Computed values

clean Mo(110) vs. amorphous SiO₂ with 4.1 OH/nm², initial uptake of Mo(CO)6 after the inhibitor butylamine (100 Pa; a full layer wherever it stays), precursor at 10 Pa by transition-state theory on r2SCAN+rVV10 (no better than guessing on published processes) (remark: this method missed its lab check on sticking probabilities; first steps on ideal surfaces, not a film's selectivity; one patch of a glass that a learned potential made; the slab has a lower form; this approach missed its lab check on selectivity) -> log10 of the uptake rate on Mo(110) over that on SiO2 (150 °C) -28.4